1. SiO2(101) (α-cristobalite, 4.9 single silanols/nm²), reaction O-La(iPrCp)2* + H2O + H2O → O-La(iPrCp)(OH)* + iPrCpH + H2O (co-reactant's ligand exchange; following O-H* + La(iPrCp)3 → O-La(iPrCp)2* + iPrCpH; the grafted La is bonded to two O and two OH of the surface), lateral cell size 1.63 nm²: RPBE//r2SCAN+rVV10 (remark: r2SCAN+rVV10 missed its lab check on barriers; a higher saddle may lie on the way) Ea (from the adsorbed state) 1.31 eV, relative energy of the TS (separated reactants = 0) 0.56 eV, reverse energy barrier from the product state before desorption 1.05 eV, overall barrier for reaction and desorption, taken as the largest uphill energy difference from any earlier to any later state 1.31 eV